NH2- and NH-covered beta-phase Si3N4(0001) (6.0 and 6.0 per nm², respectively), surface N atom (bonded to 2 H and Si, and to C of the adsorbate; donating an H bond to N; 0.1 Å above the adsorbate-free surface's top heavy atom) beside intact adsorbed CH2, coverage = 0.67/nm2 by r2SCAN ΔSCF on r2SCAN+rVV10 geometries (remark: its lab check passed, but had no case like this; at best metastable, as a reacted form is lower) -> N 1s core-electron binding energy (CEBE) from the adsorbate-free substrate's vacuum level on a scale anchored to one measured line 404.05 eV, N 1s core-level shift with respect to the substrate line 3.63 eV, initial-state part of BE(N 1s) − BE(substrate N 1s) 2.81 eV, final-state relaxation term in BE(N 1s) − BE(substrate N 1s) 0.82 eV
silanol-terminated SiO2 (α-cristobalite, (101) face) with 4.9 single ≡Si–OH sites per nm², N atom (in a molecule with no bond to the surface; bonded to 2 C and Si; accepting an H bond from O) of intact adsorbed SiMe2(NMe2)2, coverage = 0.61/nm2 by r2SCAN ΔSCF on r2SCAN+rVV10 geometries (remark: its lab check passed, but had no case like this) -> N 1s core-electron binding energy (CEBE) from the adsorbate-free substrate's vacuum level on a scale anchored to one measured line 404.42 eV
amorphous Al2O3 surface with F at an areal density of 7.2 atoms/nm², N atom (bonded to 2 H and C, and to Al of the surface) of intact adsorbed aniline, coverage = 0.90/nm2 by HSE06 ΔSCF on r2SCAN+rVV10 geometries (remark: its lab check passed, but had no case like this; one small patch, and a learned potential made the glass; the surface is metastable, as it has a lower form; a bond of the surface opens) -> N 1s core-electron binding energy (CEBE) from the adsorbate-free substrate's vacuum level on a scale anchored to one measured line 407.32 eV
a-HfO2 with OH coverage of 6.7 nm⁻², N atom (in C8H25N4Sn; bonded to 2 C and Sn, and to Hf of the surface) of reacted Sn(NMe2)4 (turned into C8H25N4Sn (with H from the slab, on Hf and O)), coverage = 0.84/nm2 by PBEsol ΔSCF on r2SCAN+rVV10 geometries (remark: its lab check passed, but had no case like this; one small patch, and a learned potential made the glass; other products may be lower) -> N 1s core-electron binding energy (CEBE) from the adsorbate-free substrate's vacuum level on a scale anchored to one measured line 402.79 eV
Ru(0001)-(2×2) with 0.25 ML of O in hcp sites, N atom (in C2H6N; bonded to 2 C, and to 2 Ru of the surface) of the adsorbed product of the step Ti(NMe2)4 → Ti(NMe2)3* + NMe2*, coverage = 0.99/nm2 by RPBE ΔSCF on r2SCAN+rVV10 geometries (remark: its lab check passed, but had no case like this; the product may have lower forms) -> N 1s binding energy (referenced to the Fermi level, calibrated to one measured line) 398.70 eV
gaseous tetrakis(ethylmethylamido)tin (Sn(NEtMe)4), N atom (bonded to 2 C and Sn; one of 4 alike), isolated molecule by HSE06 ΔSCF on r2SCAN+rVV10 geometries -> binding energy Eb of the nitrogen 1s level with respect to the vacuum level on a scale anchored to one measured peak 403.18 eV, shift in N 1s core ionisation energy relative to nitrogen attached to 3 H in NH3 gas -2.34 eV
OH/H-terminated Si(100)-(2×1) (one of each per dimer, all OH on the same side of the dimer row), N atom (in a molecule with no bond to the surface; bonded to 2 C and Si; accepting an H bond from O) of intact adsorbed SiMe3(NMe2), coverage = 0.85/nm2 by PBEsol ΔSCF on r2SCAN+rVV10 geometries (remark: its lab check passed, but had no case like this) -> N 1s core-electron binding energy (CEBE) from the adsorbate-free substrate's vacuum level on a scale anchored to one measured line 403.72 eV
clean Mo(110) surface, N atom (in H3N2; bonded to 2 H and N, and to Mo of the surface) of the adsorbed product of the step N2H4 → NHNH2* + H* (N2H4 dissociates at a bond to H), coverage = 0.89/nm2 by PBEsol ΔSCF on r2SCAN+rVV10 geometries (remark: the product may have lower forms) -> N 1s binding energy (referenced to the Fermi level, calibrated to one measured line) 400.53 eV
bare, unpassivated (100) TiN, surface N atom (bonded to 5 Ti, and to Co of the adsorbate; 0.1 Å below the adsorbate-free surface's top heavy atom) beside intact adsorbed CoCp(CO)2, coverage = 0.86/nm2 by PBEsol ΔSCF on r2SCAN+rVV10 geometries (remark: its lab check passed, but had no case like this; partly dissociated, with a bond stretched by over 18%) -> N 1s binding energy (referenced to the Fermi level, calibrated to one measured line) 397.57 eV, N 1s core-level shift with respect to the substrate line 0.13 eV
monoclinic HfO2(010) sandwiched between TiN(001) electrodes with an excess of 3.7 O atoms/nm², N atom (bonded to 5 Ti at 2.08 to 2.17 Å and 1 Al at 2.28 Å; bonded to the added Al; 2.1 Å into the electrode from the electrode's outer plane) at Al on Ti's site (in the electrode's outer plane) in a stack by LAK ΔSCF on r2SCAN geometries (remark: atoms' shifts narrowly missed their lab check; one small model of the interface) -> N 1s binding energy relative to the Fermi level, calibrated to one measured line 396.76 eV, N 1s core-level shift relative to the mean binding energy inside the defect-free electrode -0.34 eV
bare AlN(10-10), surface N atom (bonded to H and 3 Al; level with the adsorbate-free surface's top heavy atom) beside reacted EtOH (split into C2H5O (on Al) and H (on N)), coverage 1.08 per nm² by HSE06 ΔSCF on r2SCAN+rVV10 geometries (remark: its lab check passed, but had no case like this; other products may be lower) -> N 1s core-electron binding energy (CEBE) from the adsorbate-free substrate's vacuum level on a scale anchored to one measured line 402.19 eV, N 1s core-level shift with respect to the substrate line 1.07 eV
clean Rh(111) surface, N atom (in C2H6NSi; bonded to 2 C and Si) of reacted SiH3(NMe2) (split into C2H6NSi (on Rh) and 3 × H (on Rh)), coverage = 1.01/nm2 by PBEsol ΔSCF on r2SCAN+rVV10 geometries (remark: its lab check passed, but had no case like this; other products may be lower) -> N 1s binding energy (referenced to the Fermi level, calibrated to one measured line) 398.45 eV